First-principles data

[r2SCAN+rVV10] amorphous Ga2O3, reaction Ga-O + NH3 → Ga-NH2 + H-O of one molecule with one Ga-O bond, at one 1.79 Å bond picked for a low transition state and for a low product, with the attacked Ga bonded to 4 O, and the leaving O to 2 Ga at an angle of 103° to the bond, in the product (remark: a learned potential made the glass; other bonds change too; the attacked bond doesn't fully break): QTAIM charge of the attacked Ga center = 1.95 e, Bader effective charge of the departing O atom = -1.28 e, Bader charge of the nitrogen from the molecule = -1.34 e, AIM charge on the hydrogen atom being transferred = 0.63 e
[r2SCAN+rVV10] InGaZnO4 in the amorphous state, reaction Ga-O + NH3 → Ga-NH2 + H-O of one molecule with one Ga-O bond, at one 2 Å bond picked for a low transition state, with the attacked Ga bonded to 5 O, and the leaving O to 2 Ga and 2 In at angles of 93°, 100° and 121° to the bond, with the molecule beside it, before it reacts (remark: a learned potential made the glass; other bonds change too): QTAIM charge of the attacked Ga center = 1.94 e, Bader effective charge of the departing O atom = -1.31 e, Bader charge of the nitrogen from the molecule = -1.32 e, AIM charge on the hydrogen atom being transferred = 0.47 e